Calculated properties

Q: What does HSE06 hybrid DFT give for monoclinic La₆GeSe₅ (C2/m)?
A: The density of states N(E) averaged over approximately E_F ± 0.4 eV is 0.387 states/eV per atom.

Q: What does r2SCAN meta-GGA give for Er substituting for Y (14-fold site) in Y8Ni (P-62m) (6.25% Er)?
A: The density of states N(E) averaged over approximately E_F ± 0.4 eV is 1.200 states/eV per atom, the degree of spin polarisation around E_F is -12.79 % and the largest single-site spin moment (m_max) is 3.002 Bohr magnetons.